DFT results

diamond cubic Si, defect pair of zinc at a substitutional site and a carbon interstitial, charge -1, spin 1/2, about C2v symmetry, nucleus: Si with 4 Si at 2.37 to 2.46 Å, 3.84 Å from the atom with the most spin, mean of 2 alike by PBEsol on HSE06 geometries (remark: a lower, rearranged state exists) => net spin on the atom (in its Voronoi cell) 0.004 electrons
3C-SiC, silicon vacancy, 3C polytype, charge -1, spin 3/2, about Td symmetry, nucleus: Si with 4 C at 1.83 to 1.91 Å, 1.83 Å from the atom with the most spin, mean of 12 alike by r²SCAN on HSE06 geometries => net spin on the atom (in its Voronoi cell) 0.005 electrons
ferroelectric orthorhombic HfO2, oxygen vacancy, charge -1, spin 1/2, on the O site with 4 Hf at a mean 2.18 Å, about C1 symmetry, nucleus: Hf with 6 O at 2.08 to 2.40 Å, with the most spin by PBEsol on HSE06 geometries (remark: the electron may be partly the host's own) => net spin on the atom (in its Voronoi cell) 0.209 electrons